DFT results

Co3Ni4Zn (I4/mmm)
functional: DFT-r2SCAN
magnetization M: 1.01 μB per atom

Mg7Si2B10 (P-6m2)
functional: r²SCAN, from the optical spectrum
intraband plasma energy ħω_p: 5.63 eV

Rb6BaPb8O12 (R3)
functional: DFT-r2SCAN
shear modulus: 11 GPa
modulus of elasticity in tension: 28 GPa

MnPt3O6 (Cmmm)
functional: r²SCAN+U
largest atomic magnetic moment: 4.29 μB
μ0M: 0.00 T
magnetic energy difference ΔE = E_other − EFM (lowest-energy other order): -13 meV per magnetic atom

Cu5S2Cl3 (Cm)
functional: DFT-r2SCAN
B0: 56 GPa

Ti2NbC2N (P-3m1)
functional: DFT-r2SCAN
D_calc: 6.08 g/cc
energy above the convex hull of competing phases: 10 meV per atom
atomization energy per atom: 7.17 eV/atom
electronic density of states at the Fermi level N(EF): 0.32 per eV per atom

Ca3Al2Ge3O12 (Ia-3d)
functional: DFT-r2SCAN
magnetization M: 0.00 μB per atom

In3AsSe3 (001) surface (Cm)
functional: r²SCAN+rVV10
remark: perhaps lowered by a distortion
specific surface energy: 0.57 J/m²

Mg2GeO4 (Fd-3m)
functional: DFT-r2SCAN
B0: 177 GPa
lab value: bulk modulus = 179 GPa (spinel, single crystal, 298 K, adiabatic)

Sn13O24 (P42/m)
functional: DFT-HSE06
calculated smallest valence-to-conduction band separation at the same k-point: 1.51 eV

SrLa2Mn3Sn3 (P4/nmm)
functional: DFT-r2SCAN
calculated bandgap energy: 0.00 eV

MgSc6S8 (Fm-3m)
functional: r²SCAN+rVV10
magnetization M: 0.00 μB per atom

fluorite-type CoSi2 (Fm-3m)
functional: fully quasi-harmonic phonons in HSE06 (with r²SCAN's k-mesh correction)
full-QHA orientation-averaged linear expansion coefficient αL at 300 K with the HSE06 hybrid functional: 8.3 10⁻⁶/K
lab value: linear thermal expansion coefficient = 10.14 10⁻⁶/K

hexagonal close-packed Zr (11-20) surface
functional: r²SCAN+D4
specific surface energy: 1.83 J/m²
lab value: Zr (α (hcp), P63/mmc): mean surface energy = 1.9 J/m²

Cu3Hf2Nb2O12 (Pn-3)
functional: r²SCAN+U
D_calc: 6.97 g/cc
energy above the convex hull of competing phases: 24 meV per atom

Ca2Hg2ZrTi3O12 (P21/c)
functional: DFT-r2SCAN
D_calc: 6.45 g/cc
energy above the convex hull of competing phases: 64 meV per atom
atomization energy per atom: 5.75 eV/atom

PdP (P63/mmc)
functional: DFT-r2SCAN
rms Fermi velocity: 7.61 10⁵ m/s
ωp (E ∥ a): 5.63 eV
plasma frequency along the b axis: 5.63 eV
ωp,c: 7.60 eV

SrLaZrTaO4N2 (P21)
functional: DFT-r2SCAN
clamped-ion permittivity ε∞ computed with the r2SCAN functional: 5.99

GaRhMo3O8 (Cc)
functional: r²SCAN+U
calculated smallest valence-to-conduction band separation at the same k-point: 1.40 eV

CAsOF7 (P21/m)
functional: the Bethe-Salpeter equation for an X-ray absorption spectrum (on r²SCAN's bands)
C K-edge XANES first-peak cross section (BSE): 9.80 Mb

TeSe2 (P2/c)
functional: DFT-r2SCAN
shear modulus: 6 GPa
modulus of elasticity in tension: 15 GPa

LaSbO (P21/m)
functional: r²SCAN, with independent particles
extinction coefficient κ of the film at a wavelength of 193 nm: 1.52
film RI at 193 nm: 1.54
thickness for OD 3 at 193 nm: 71 nm

HgCdTe2 (R3m)
functional: Boltzmann equation in r²SCAN
fractional contribution of intermode tunnelling to κph at T = 300 K from the phonon Boltzmann equation in r2SCAN: 5.48 %
ratio of κL in the most conductive direction to that in the least conductive at 300 K (Boltzmann transport, r²SCAN): 1.12
300 K lattice thermal conductivity (LTC) in the lowest-κ direction from r2SCAN Boltzmann transport calculations: 1.18 W m⁻¹ K⁻¹
average phonon linewidth-to-frequency ratio at 300 K from the Boltzmann transport equation with r2SCAN: 5.40 %
avg. lattice thermal conductivity (LTC) at 300 K with the r2SCAN meta-GGA: 1.28 W m⁻¹ K⁻¹

Cu2ZnO4 (I41/amd)
functional: perturbation theory (r²SCAN+U)
ε∞ used in AMSET: 7.3

LiBe3NOF8 (R3)
functional: r²SCAN+D3
E_form: -2.77 eV/atom

Sc4Hf2Tc3Al3 (11-20) surface (P-3m1)
functional: DFT-r2SCAN
E_vac − EF: 4.05 eV

PbVO3 (Imma)
functional: r²SCAN+U
D_calc: 6.87 g/cc
energy above the convex hull of competing phases: 15 meV per atom

Zr3S4 (Cmmm)
functional: DFT-r2SCAN
ratio of the second-largest to the largest principal plasma energy: 0.81
solar absorptivity of a planar surface: 37 %
visible light transmittance of a film 10 nm thick: 65 %
quasi-static Q_LSPR (−ε1/ε2) at 633 nm: 1.44
power reflection coefficient at 633 nm: 69 %
reflectance difference between polarizations at 633 nm: 5 points

Cs4CdGa12Sb6P4 (Cm)
functional: DFT-r2SCAN
E_form: -0.37 eV/atom

CaIn2O4 (Fd-3m)
functional: DFT-r2SCAN
D_calc: 5.55 g/cc
energy above the convex hull of competing phases: 16 meV per atom
atomization energy per atom: 4.85 eV/atom

WO3 (P21/c)
functional: r²SCAN+U
remark: without LO-TO splitting
highest phonon wavenumber at q = 0 (without LO–TO splitting): 1072 cm-1

Mg2ZnP2 (P3m1)
functional: DFT-r2SCAN
E_form: -0.64 eV/atom